Formula, Symmetry, System, Method, Remark, Result
BaTiO3, Amm2, "neutral Ti vacancy, 30-atom cell", RPBE, -, total magnetization of the cell 4 Bohr magnetons; maximum site-projected spin moment 0.452 Bohr magnetons
ordered YGa₀.₅Al₀.₅O₃, No. 146, "Hf_Y defect (site 1 of 2), 1 out of 8", DFT (PBEsol), -, total magnetization of the cell 1 Bohr magnetons; maximum site-projected spin moment 0.125 Bohr magnetons
B20 CoSi, -, "Zn_Si defect, 1 out of 16", DFT (PBE), "doubtful: the moment doesn't fit the electron count, so bands are partly filled on this k-mesh", total magnetization of the cell 0.517 Bohr magnetons; maximum site-projected spin moment 0.051 Bohr magnetons
VSe₂, No. 164, "As_Se defect, +1.5% (0001) epitaxial strain, dopant fraction 1/16", DFT (LDA), doubtful, total magnetization of the cell 0.213 Bohr magnetons
Ga₅AlN₆, No. 8, "Va_Ga⁰ defect (site 1 of 5), 24-atom host supercell", DFT (PBE), doubtful, total magnetization of the cell 2.999 Bohr magnetons
Li2NbBiO6, R-3, "Sn substituting for Bi, 1 in 4", RPBE, "doubtful: the moment doesn't fit the electron count, so bands are partly filled on this k-mesh", total magnetization of the cell 0.862 Bohr magnetons; maximum site-projected spin moment 0.065 Bohr magnetons
cristobalite-type GeO₂, No. 92, "Bi_Ge defect, 1 out of 8", RPBE, -, total magnetization of the cell 1 Bohr magnetons; maximum site-projected spin moment 0.244 Bohr magnetons
NaFeO2, C2/m, "Pb substituting for Na, 1 in 8", LDA+U, "doubtful: the moment doesn't fit the electron count, so bands are partly filled on this k-mesh", total magnetization of the cell 0.746 Bohr magnetons; maximum site-projected spin moment 4.162 Bohr magnetons
ordered Sn₀.₅GeSi₁.₅N₄, No. 6, "Va_N⁰ defect (site 5 of 8), 28-atom host supercell", DFT (PBEsol), doubtful, total magnetization of the cell 0.082 Bohr magnetons; maximum site-projected spin moment 0.023 Bohr magnetons
KCl, No. 71, "Va_K⁰ defect, (110)-oriented, in-plane biaxial strain of -1%, supercell size 32 atoms", DFT (PBE), -, total magnetization of the cell 0.903 Bohr magnetons; maximum site-projected spin moment 0.124 Bohr magnetons
SiC, P3m1, "P substituting for Si (site 4 of 5), 5% P", DFT (PBE), doubtful, total magnetization of the cell 0.101 Bohr magnetons; maximum site-projected spin moment 0.003 Bohr magnetons
ordered In₀.₂₅Al₀.₇₅N, No. 156, "Va_In⁰ defect, 32-atom host supercell", PBE+D3(BJ), "doubtful: the moment doesn't fit the electron count, so bands are partly filled on this k-mesh", total magnetization of the cell 2.102 Bohr magnetons; maximum site-projected spin moment 0.383 Bohr magnetons
ZnCr2O4, I41/amd, "neutral Cr vacancy, 28-atom cell", DFT (PBE), -, total magnetization of the cell 2.003 Bohr magnetons; maximum site-projected spin moment 2.712 Bohr magnetons
Li₂IrReO₆, No. 148, "Va_Re⁰ defect, 40-atom host supercell", revTPSS, "doubtful: the moment doesn't fit the electron count, so bands are partly filled on this k-mesh", total magnetization of the cell 1.459 Bohr magnetons; maximum site-projected spin moment 0.189 Bohr magnetons
SnGeSiN₄, No. 6, "Bi_Si defect (site 2 of 2), 1 out of 4", PBE+D3(BJ), doubtful, total magnetization of the cell 0.500 Bohr magnetons; maximum site-projected spin moment 0.124 Bohr magnetons
La₄MgOS₆, No. 186, "Bi_Mg defect, 1 out of 4", DFT (PBE), -, total magnetization of the cell 1 Bohr magnetons; maximum site-projected spin moment 0.148 Bohr magnetons